First-principles data

Crystal, Case, Theory, Remark, Surface density of contacts between the film's Hf and the electrode's N [per nm²], d_min(Hf_film–N_electrode) [Å], Mean separation of film Hf and electrode N atoms in contact across the interface [Å], Surface density of contacts between the film's Zr and the electrode's Ti [per nm²], d_min(Zr_film–Ti_electrode) [Å], Mean separation of film Zr and electrode Ti atoms in contact across the interface [Å]
polar o-phase (Pca21) Hf0.5Zr0.5O2(001) with TiN(110) top and bottom contacts shorted together, "8 cation planes thick, ordered alloy, rock-salt TiN strained to fit the film, abrupt single-domain model, polarization counted from cubic fluorite, at the interface that the polarization points toward", r2SCAN+rVV10, not checked against measurements; the film reconstructed here, 5.0, 2.14, 2.29, 15.1, 2.76, 3.25